DFT results

DFT (r2SCAN) predicts that tetragonal La$_{2}$Bi$_{2}$OS$_{4}$F [#115] has a 6p orbital population per Bi atom (occupied states) of 2.0, a centre of gravity of the occupied Bi 6p states with respect to the Fermi energy of -4.32 eV, a 2p orbital population per O atom (occupied states) of 4.8, a centre of gravity of the occupied O 2p states with respect to the Fermi energy of -4.28 eV, a 3p orbital population per S atom (occupied states) of 4.6 and a centre of gravity of the occupied S 3p states with respect to the Fermi energy of -3.94 eV.